| formula | case | theory | nearest-neighbor P-Ru distance (shortest) [Å] | net atomic charge of the P solute from Bader analysis [e] | segregation-induced normal expansion of the grain boundary, relative to the undecorated boundary [Å] |
|---|---|---|---|---|---|
| substitutional P on the Al site of the Σ9(221)[1-10] symmetric tilt grain boundary in CsCl-type RuAl | 1.25 at/nm² of solute | r²SCAN | 2.22 | -0.44 | -0.01 |
| P at the (11-24)[1-100] symmetric tilt boundary in hexagonal close-packed Ru | solute in interstitial positions, 1.55 per nm² of boundary area | r²SCAN | 2.24 | -0.22 | 0.13 |